Hf2ZrTiO8 [P1] / r2SCAN (remark: doubtful: it includes the strain energy of another functional's geometry) / enthalpy of mixing ΔH_mix from the Pc end members HfZrO4 and HfTiO4: 12.35 meV per atom